Q: What does DFT (LDA) give for NbMo₃S₇Se (Pm, #6)?
A: The density of states within about 0.4 eV of the Fermi level is 0.300 states/eV per atom.

Task: estimate the DFT-r2SCAN result for HfNbC₂ (hafnium niobium carbide) (Fmmm, #69).
Answer: density of states within about 0.4 eV of the Fermi level 0.269 states/eV per atom

Q: What does DFT-PBEsol give for Li₉Ge₄ (lithium germanide) (P6₃/mmc, #194)?
A: The density of states within about 0.4 eV of the Fermi level is 0.203 states/eV per atom.

Task: estimate the DFT-PBEsol result for ordered Hf₀.₂₅Ti₀.₇₅Si₂ (Amm2, #38).
Answer: density of states within about 0.4 eV of the Fermi level 0.289 states/eV per atom

Q: What does LAK give for WCu₅ intermetallic (P6₃22, #182) (at 6 GPa)?
A: The density of states within about 0.4 eV of the Fermi level is 0.564 states/eV per atom.

Task: estimate the DFT-PBE result for CoSn₃ intermetallic (P4₂/mnm, #136).
Answer: density of states within about 0.4 eV of the Fermi level 0.926 states/eV per atom, spin polarisation near the Fermi level -29.05 % and largest spin moment on one atom 0.714 μB

Q: What does DFT-PBE give for WTiO4 (P21/c)?
A: The density of states within about 0.4 eV of the Fermi level is 0.532 states/eV per atom.

Task: estimate the WC result for Cu6SeS5 (Cm).
Answer: density of states within about 0.4 eV of the Fermi level 0.347 states/eV per atom

Task: estimate the DFT (LDA) result for LiCo6P4 (P-6m2).
Answer: density of states within about 0.4 eV of the Fermi level 0.566 states/eV per atom

Task: estimate the r2SCAN+rVV10 result for Ta₂Re₂SeTe₇ (P3m1, #156).
Answer: density of states within about 0.4 eV of the Fermi level 0.649 states/eV per atom

Q: What does DFT-PBEsol give for Zr3TiZn8 (R3m) (+2.25% uniaxial strain along [0001], other dimensions held)?
A: The density of states within about 0.4 eV of the Fermi level is 1.003 states/eV per atom, the energy relative to the unstrained cell is 3.567 meV/atom and the uniaxial stress, positive in tension is 4.178 GPa.

Task: estimate the DFT (LDA) result for Sc₄Mn₇Al intermetallic (P3̄m1, #164) (-1% uniaxial strain along [11-20]).
Answer: density of states within about 0.4 eV of the Fermi level 1.132 states/eV per atom